According to optB86b-vdW, TiSn₃S₇Te (P3m1, trigonal) has an electronic density of states near the Fermi level (within about 0.4 eV) of 0.220 states/eV per atom.